[r²SCAN+rVV10] OH adsorbed on amorphous InGaZnO4 with 6.9 OH per nm², molecularly adsorbed at 0.86 per nm² (remark: not checked against measurements; one small patch, and a learned potential made the glass; the surface is metastable, as it has a lower form): energy of adsorption, negative when adsorption is favorable = -1.59 eV